First-principles data

Calculations on a vacuum-separated Hf₀.₅Zr₀.₅O₂ (100) slab containing 6 cation planes and constructed from the nonpolar orthorhombic structure (space group Pbcn) (planes indexed in a 4.9 × 5.7 × 5.2 Å lattice, alternating hafnium and zirconium planes, 2 F replacing oxygen at each of 1 site(s) per 30 Å² per face) with one-shot HSE06 on r2SCAN+rVV10 orbitals and geometries (remark: this method missed its lab check; the k-mesh can miss a band edge) yield an ionisation energy (from the bulk band edge, mean of both faces) of 9.44 eV.

Calculations on an M-phase (P21/c) ZrO₂ (001) film with 6 layers of metal ions and vacuum on both sides (p(2×1), clean surfaces, 2 substitutional Gd at Zr sites with 1 O vacancy per 54 Å² cell, dopants in the middle of the film) with r2SCAN+rVV10 (remark: not checked against measurements; includes the doped film's leaving its phase; the k-mesh can miss a band edge; 4f levels left out) yield an ionisation energy (mean of both faces) of 8.07 eV, an electron affinity (mean of both faces) of 3.84 eV and a computed band gap (counting any surface states) of 4.23 eV.

With r2SCAN+rVV10, we obtain for a t-ZrO₂ (101) slab in vacuum (P42/nmc, 6 cation layers) (indexed on a 3.6 × 3.6 × 5.2 Å cell, bare, doped with 1 Ta for Zr and 1 N for O per 45 Å² cell, dopants in the middle layers) (remark: not checked against measurements; the k-mesh can miss a band edge) an ionisation energy (face with the higher vacuum level) of 7.13 eV, an ionisation energy (face with the lower vacuum level) of 7.03 eV, an electron affinity (face with the higher vacuum level) of 3.04 eV, an electron affinity (face with the lower vacuum level) of 2.94 eV and a computed band gap (counting any surface states) of 4.08 eV.

Calculations on a free-standing (010) slab of polar orthorhombic (Pca21) HfO₂ with 6 cation layers (polar axis c, 2×1 cell, bare, doped with 1 Al for Hf and 1 interstitial H per 53 Å² cell, dopants in the middle layers) with r2SCAN+rVV10 (remark: not checked against measurements; the k-mesh can miss a band edge) yield an ionisation energy (face with the higher vacuum level before doping) of 7.65 eV, an ionisation energy (face with the lower vacuum level before doping) of 8.17 eV, an electron affinity (face with the higher vacuum level before doping) of 3.97 eV, an electron affinity (face with the lower vacuum level before doping) of 4.49 eV and a computed band gap (counting any surface states) of 3.68 eV.

With r2SCAN+rVV10, we obtain for a free-standing (010) slab of polar orthorhombic (Pca21) ZrO₂ with 6 cation layers (polar axis along c, 2×1 supercell, clean surfaces, 2 Y substituting for Zr in the outermost cation layer, 1 O vacancy, both per 54 Å² supercell) (remark: not checked against measurements; the k-mesh can miss a band edge) an ionisation energy (face near the dopants) of 6.47 eV, an ionisation energy (far face) of 7.99 eV, an electron affinity (face near the dopants) of 2.57 eV, an electron affinity (far face) of 4.09 eV and a computed band gap (counting any surface states) of 3.90 eV.

With r2SCAN+rVV10, we obtain for an isolated (0001)-oriented La₂O₃ film with 4 cation layers, taken from the hexagonal P-3m1 structure (1 NH₃ adsorbed per side per 53 Å², (2×2) surface unit cell, indices of the 3.9 × 3.9 × 6.1 Å bulk cell) (remark: the same calculation in HSE06 missed its lab check; sensitive to the arrangement of H; the k-mesh can miss a band edge) an ionisation energy (from the bulk band edge, mean of both faces) of 4.57 eV.

With one-shot HSE06 on r2SCAN+rVV10 orbitals and geometries, we obtain for a free-standing (100) slab of polar orthorhombic (Pca21) Hf₀.₅Zr₀.₅O₂ with 6 cation layers (polar c axis, alternate Hf and Zr layers, 1 × 2 in-plane cell, bare surfaces, 2 In-for-Hf substitution and 1 O vacancy per 51 Å² cell, dopants in the outermost cation plane at the face that had the lower vacuum level before doping) (remark: not checked against measurements; the doped film is only metastable; the k-mesh can miss a band edge) an ionisation energy (face with the higher vacuum level before doping) of 8.36 eV, an ionisation energy (face with the lower vacuum level before doping) of 8.00 eV, an electron affinity (face with the higher vacuum level before doping) of 4.44 eV, an electron affinity (face with the lower vacuum level before doping) of 4.08 eV and a computed band gap (counting any surface states) of 3.92 eV.

Calculations on a free-standing (11-20)-cut membrane of corundum-structured Al₂O₃ (R-3c) comprising 6 cationic layers (both surfaces with 1 × (2 Cl in place of one O) per 36 Å² cell each, indexed to a 4.8 Å × 4.8 Å × 13.0 Å cell) with r2SCAN+rVV10 (remark: the same calculation in HSE06 missed its lab check; the k-mesh can miss a band edge) yield an ionisation energy (from the bulk band edge, mean of both faces) of 8.34 eV.

Calculations on the 6-cation-layer rutile (P42/mnm) GeO₂(110) slab in vacuum (p(2×1), clean surfaces, 2 substitutional Y at Ge sites with 1 O vacancy per 36 Å² cell, dopants in the middle of the film) with r2SCAN+rVV10 (remark: not checked against measurements; the k-mesh can miss a band edge) yield an ionisation energy (face with the higher vacuum level) of 8.22 eV, an ionisation energy (face with the lower vacuum level) of 7.77 eV, an electron affinity (face with the higher vacuum level) of 6.30 eV, an electron affinity (face with the lower vacuum level) of 5.84 eV and a computed band gap (counting any surface states) of 1.92 eV.

Calculations on the 4-cation-layer rutile (P42/mnm) GeO₂(110) slab in vacuum (2×1 supercell (36 Å²), on top and bottom faces alike 1 sets each of 3 O replaced by 2 N) with one-shot HSE06 on r2SCAN+rVV10 orbitals and geometries (remark: this method missed its lab check; the k-mesh can miss a band edge) yield an ionisation energy (from the bulk band edge, mean of both faces) of 9.07 eV.

Calculations on a free-standing (110) film of 8 cation layers cut from cubic (fluorite, Fm-3m) CeO2 (with 2 NH3 taken up on each face per 42 Å² cell) with r2SCAN+rVV10 (remark: the same calculation in HSE06 missed its lab check; sensitive to the arrangement of H; the k-mesh can miss a band edge) yield an ionisation energy (from the bulk band edge, mean of both faces) of 4.46 eV.

Calculations on an M-phase (P21/c) Hf₀.₅Zr₀.₅O₂ (111) film with 6 layers of metal ions and vacuum on both sides (Hf and Zr in alternate planes, bare, doped with 1 Ti for Hf per 49 Å² cell, dopants in the outermost cation layer) with one-shot HSE06 on r2SCAN+rVV10 orbitals and geometries (remark: not checked against measurements; the k-mesh can miss a band edge) yield an ionisation energy (face near the dopants) of 8.16 eV, an ionisation energy (far face) of 7.93 eV, an electron affinity (face near the dopants) of 2.74 eV, an electron affinity (far face) of 2.51 eV and a computed band gap (counting any surface states) of 5.42 eV.

Calculations on an unsupported (010) thin film of polar orthorhombic HfO₂ (space group Pmn21) with a thickness of 6 metal-atom layers (top and bottom surfaces each with 2 H₂O added per 26 Å², Miller indices of the 3.4 × 5.1 × 3.8 Å cell) with r2SCAN+rVV10 (remark: the same calculation in HSE06 missed its lab check; sensitive to the arrangement of H; the k-mesh can miss a band edge) yield an ionisation energy (from the bulk band edge, mean of both faces) of 6.48 eV.

Calculations on an isolated slab with 5 metal-atom layers built from bulk antipolar Pbca ZrO₂ in the (211) orientation (O exchanged for NH on both surfaces at 4 per 91 Å² each, indexed to lattice parameters 10.1, 5.3 and 5.1 Å) with r2SCAN+rVV10 (remark: not checked against measurements; sensitive to the arrangement of H; the k-mesh can miss a band edge) yield an ionisation energy (mean of both faces) of 5.74 eV, an electron affinity (mean of both faces) of 2.20 eV and a computed band gap (counting any surface states) of 3.55 eV.

Calculations on an M-phase (P21/c) HfO₂ (-111) film with 6 layers of metal ions and vacuum on both sides (bare slab, 2 Y_Hf + 1 V_O per 44 Å² cell, Y in the middle layers) with r2SCAN+rVV10 (remark: not checked against measurements; the k-mesh can miss a band edge) yield an ionisation energy (face with the higher vacuum level) of 6.86 eV, an ionisation energy (face with the lower vacuum level) of 6.33 eV, an electron affinity (face with the higher vacuum level) of 3.39 eV, an electron affinity (face with the lower vacuum level) of 2.86 eV and a computed band gap (counting any surface states) of 3.47 eV.

Calculations on a free-standing (001) slab of polar orthorhombic (Pca21) ZrO₂ with 6 cation layers (polar axis [001], 1×2 slab with 2 OH⁻ added to the positively poled face and 2 H⁺ to the negatively poled face, 1 Zr replaced by Be and 1 O removed per 53 Å² cell, Be in the outermost cation layer of the positively poled face) with r2SCAN+rVV10 (remark: not checked against measurements; includes a lasting rearrangement of the host; sensitive to the arrangement of H; the k-mesh can miss a band edge) yield an ionisation energy (polarization's positive face) of 6.82 eV, an ionisation energy (polarization's negative face) of 5.71 eV, an electron affinity (polarization's positive face) of 2.83 eV, an electron affinity (polarization's negative face) of 1.72 eV and a computed band gap (counting any surface states) of 3.99 eV.